formula	space group	case	method	Drude plasma energy ħω_p [eV]
kotulskite (PdTe)	P63/mmc, No. 194	wavelength: 633, thickness: 10	r2SCAN+rVV10, from the optical spectrum	5.77